{"compound": "HfGeO4", "space_group": "I41/amd, No. 141", "method": "r²SCAN", "energy of the self-trapped electron level below the conduction band edge [eV]": 2.35, "self-trapping energy EST for electrons [eV]": 0.37, "small electron polaron binding energy on a metal or metalloid site [eV]": 0.37}
{"compound": "Li4WO5", "space_group": "P-1, No. 2", "method": "r²SCAN", "energy of the self-trapped electron level below the conduction band edge [eV]": 1.88, "self-trapping energy EST for electrons [eV]": 0.71, "E_CBM − E_level for an electron self-trapped on tungsten [eV]": 1.88}
{"compound": "Ca5Zn7Mo6O30", "space_group": "P1", "method": "r²SCAN", "energy of the self-trapped electron level below the conduction band edge [eV]": 1.75, "self-trapping energy EST for electrons [eV]": 0.80, "small electron polaron binding energy on a metal or metalloid site [eV]": 0.80}
{"compound": "Li7AlNb2O10", "space_group": "P2/c, No. 13", "method": "r²SCAN", "energy of the self-trapped electron level below the conduction band edge [eV]": 2.23, "self-trapping energy EST for electrons [eV]": 0.89, "E_CBM − E_level for an electron self-trapped on niobium [eV]": 2.23}